Simulation summary

With DFT (r2SCAN), we obtain for an In atom (bonded to 5 O; to 6 O without the defect; 2.47 Å from the defect) at an O vacancy holding one H (charge -1; as H on metal; the missing O was bonded to 3 In and 1 Zn; nearest metals Zn at 1.6 Å, In at 2.0 Å, In at 2.3 Å, In at 2.5 Å and Ga at 3.6 Å) in amorphous form of InGaZnO4 (remark: not checked against measurements; a learned potential made the glass; metals trap two of the electrons, and in HSE06 such forms are almost never as stable as charge +1; without the cell's charged background, about 0.2 eV higher per unit of positive charge; with the core hole its sign may differ) an initial-state ΔBE(In 1s) vs. the In mean in the defect-free film of -0.01 eV and an initial-state In 1s core-level binding energy shift relative to the same atom in the defect-free structure of 0.11 eV.
With DFT (r2SCAN), we obtain for an In atom (bonded to 6 O; 2.85 Å from the defect) at interstitial H (charge -1; as a hydroxyl; nearest metals Ga at 2.5 Å, In at 2.5 Å, Ga at 2.5 Å, Ga at 2.8 Å and In at 2.9 Å) in In-Ga-O in the amorphous phase (In:Ga at. ratio 1:5) (remark: not checked against measurements; a learned potential made the glass; metals trap two of the electrons, and in HSE06 such forms are almost never as stable as charge +1; without the cell's charged background, about 0.2 eV higher per unit of positive charge; with the core hole its sign may differ) an initial-state ΔBE(In 1s) vs. the In mean in the defect-free film of 0.23 eV and an initial-state In 1s core-level binding energy shift relative to the same atom in the defect-free structure of 0.12 eV.
Calculations on an In atom (neighbours O at 2.08, 2.10, 2.19, 2.19 and 2.20 Å; nearest metal Ga at 3.08 Å; 1.92 Å from the defect) at an O vacancy (charge +2; the missing O was bonded to 3 In; nearest metals In at 1.9 Å, In at 2.2 Å, In at 2.6 Å, In at 3.5 Å and In at 3.7 Å) in non-crystalline In–Ga–Zn oxide with [In]:[Ga]:[Zn] = 10:1:1 with DFT (r2SCAN) (remark: not checked against measurements; a learned potential made the glass; the structure isn't a minimum in HSE06; includes a lasting rearrangement of the glass; without the cell's charged background, about 0.2 eV higher per unit of positive charge; with the core hole its sign may differ) yield an initial-state ΔBE(In 1s) vs. the In mean in the defect-free film of 0.27 eV and an initial-state In 1s core-level binding energy shift relative to the same atom in the defect-free structure of 0.89 eV.
Calculations on an In atom (bonded to 5 O; to 6 O without the defect; 2.95 Å from the defect) at interstitial H (charge +1; as a hydroxyl; nearest metals Ga at 2.5 Å, In at 2.7 Å, In at 3.0 Å, In at 3.3 Å and Zn at 3.5 Å) in amorphous In-Ga-Zn oxide (In:Ga:Zn = 2:1:1) with DFT (r2SCAN) (remark: not checked against measurements; a learned potential made the glass; without the cell's charged background, about 0.2 eV higher per unit of positive charge; with the core hole its sign may differ) yield an initial-state ΔBE(In 1s) vs. the In mean in the defect-free film of -0.23 eV and an initial-state In 1s core-level binding energy shift relative to the same atom in the defect-free structure of 0.28 eV.